Calculated properties

RbMgScCl6 (P-31c) was studied in r2SCAN+rVV10, where its nearest neighbours (Sc–Cl) equals 2.49 Å, its nearest neighbours (Mg–Cl) equals 2.50 Å and its nearest neighbours (Rb–Cl) equals 3.24 Å.
Within r²SCAN, orthorhombic Sc6Ni2Cu (Immm, No. 71) is found to have a permittivity at 633 nm (ε1) of -2.7 and a permittivity at 633 nm (ε2) of 18.
Ag2SiP2 (I-42d) was studied in r2SCAN shifted to the HSE06 gap, where its refractive index at long wavelengths equals 3.46, its electronic permittivity equals 12.0, its refractive index at 589 nm equals 4.22, its birefringence at long wavelengths equals 0.032, its birefringence at 589 nm equals 0.053 and its onset of direct absorption at 1 per μm equals 2.01 eV.
tetragonal Cu5ZnAl2 (I4_1/amd, No. 141) was studied in r²SCAN, where its interband ε2 (3 eV) equals 16 and its interband ε2 (5 eV) equals 6.0.
Within r²SCAN, Pd4AgSe (P21/m) is found to have a field gradient Vzz (Ag) of 3.59 ×10²¹ V/m², a field gradient's asymmetry (Ag) of 0.23, a field gradient Vzz (Se) of 6.84 ×10²¹ V/m² and a field gradient's asymmetry (Se) of 0.49.
Within r2SCAN+rVV10, C10H8ClMnN3O2 (P-1) is found to have a field gradient Vzz (Mn) of -4.71 ×10²¹ V/m², a field gradient's asymmetry (Mn) of 0.25, a quadrupole coupling size (Mn) of 37.6 MHz, a highest NQR line (Mn) of 11.1 MHz, a field gradient Vzz (Cl) of 6.05 ×10²¹ V/m² and a field gradient's asymmetry (Cl) of 0.08.
Zr3Ru4Al (R-3m) was studied in r²SCAN, where its resistivity times mean free path along worst axis equals 17.4 ×10⁻¹⁶ Ω m².
Within GW (G0W0 from r2SCAN), Cd3BeTe4 (I-42m) is found to have a calculated least direct gap of 2.35 eV, a quasiparticle weight at valence top of 0.78, a quasiparticle weight at conduction bottom of 0.80, a calculated band gap with spin-orbit coupling of 2.09 eV and a calculated least direct gap with spin-orbit coupling of 2.09 eV.
TeBrO3F5 (P21/c) was studied in r2SCAN+rVV10, where its field gradient Vzz (Te) equals -8.06 ×10²¹ V/m², its field gradient's asymmetry (Te) equals 0.17, its field gradient Vzz (Br) equals -41.7 ×10²¹ V/m², its field gradient's asymmetry (Br) equals 0.19, its quadrupole coupling size (Br) equals 311 MHz and its highest NQR line (Br) equals 157 MHz.
Within r²SCAN, Ni2IrZn (Pmm2) is found to have a cohesive energy with spin-orbit coupling of 4.37 eV/atom.
hexagonal La3RhIn5 (P-62m, No. 189) was studied in r²SCAN, where its shear modulus equals 36.8 GPa, its Young's modulus equals 92.6 GPa, its Poisson ratio equals 0.26, its density equals 7.53 g/cm³, its hydrostatic bulk modulus equals 63.6 GPa and its universal anisotropy index equals 0.33.
tetragonal chromium nitride (CrN) (I4_1md, No. 109) was studied in r²SCAN, where its elastic constant (C11) equals 643 GPa, its elastic constant (C12) equals 25.5 GPa, its elastic constant (C13) equals 56.4 GPa, its elastic constant (C33) equals 512 GPa, its elastic constant (C44) equals 182 GPa and its elastic constant (C66) equals 168 GPa.
Within r²SCAN, HfNi15Al4 (P4/mmm) is found to have a plasma frequency of 2.91 eV, a rms Fermi velocity of 2.57 ×10⁵ m/s, a resistivity times mean free path of 18.5 ×10⁻¹⁶ Ω m², a lowest plasma frequency of 2.02 eV, a highest plasma frequency of 3.27 eV and a resistivity times mean free path along best axis of 14.7 ×10⁻¹⁶ Ω m².
Within HSE, monoclinic Li2ZrSn3S6 (C2/m, No. 12) is found to have a calculated least direct gap of 1.58 eV, a calculated band gap with spin-orbit coupling of 1.26 eV and a calculated least direct gap with spin-orbit coupling of 1.56 eV.
Within HSE, tetragonal BaCuSeF (P4/nmm, No. 129) is found to have a calculated least direct gap of 2.55 eV and a calculated band gap with spin-orbit coupling of 2.50 eV. In experiments on it, the band gap is 3.0 eV (298 K, bulk sample, undoped).
Within r2SCAN+U shifted to the HSE06 gap, triclinic Mn2FeMoO6 (P1, No. 1) is found to have a refractive index at 589 nm (at 55° from b) of 2.53, a refractive index at 589 nm (at 31° from c) of 2.61 and a refractive index at 589 nm (at 19° from a) of 3.08.